Calculated properties

formula; symmetry; theory; formation energy [eV per atom]
tetragonal PbHf2; I4/mmm; r2SCAN+rVV10; -0.15
α-ZrNCl; Pmmn; vdW-DF-cx; -1.96